DFT results

r2SCAN+rVV10 shifted to the HSE06 gap run on monoclinic C₈H₆Cl₂Cu₂N₄ [P2₁/c, no. 14] finished: static refractive index n(0) = 2.33, high-frequency dielectric constant ε∞ = 5.41, index of refraction n for 589 nm light = 2.18, Δn(λ → ∞) = 0.782, Δn at 589 nm = 0.497, photon energy at which the direct absorption coefficient reaches 1 μm⁻¹ = 1.78 eV
r2SCAN shifted to the HSE06 gap + spin-orbit coupling run on monoclinic Ba₂ZnBiAs [P2₁/m, no. 11] finished: static refractive index n(0) = 3.36, high-frequency dielectric constant ε∞ = 11.3, index of refraction n for 589 nm light = 3.29, Δn(λ → ∞) = 0.952, Δn at 589 nm = 0.812, photon energy at which the direct absorption coefficient reaches 1 μm⁻¹ = 0.84 eV